Simulation summary

DFT (r2SCAN) run on trigonal SrPb2I6 (P-31m) finished: ion-clamped dielectric constant = 4.73
a learned potential, quasi-harmonic to first order, on a structure that the potential relaxed and DFT didn't run on cubic LuGaTe2 (Fd-3m) finished: thermal expansion coefficient along the c axis at room temperature from a machine-learned potential = 17.3 ppm/K
an independent-particle absorption spectrum (r2SCAN, shifted to HSE06's gap) run on rhombohedral Rb2K2BeAs2 (R-3m) (remark: by direct transitions alone, 0.85 eV above the indirect gap) finished: E(α = 1 μm⁻¹) = 2.35 eV
r2SCAN+rVV10 run on tetragonal BaAuO2 (P4/mmm) finished: photon-energy span of the optically clear window above the lowest-lying plasmon mode = 0.09 eV, width of the spectral range with hyperbolic behavior = 1.73 eV, metric chroma (C*) = 36, lightness L* = 52, a* value = 34, b* = -11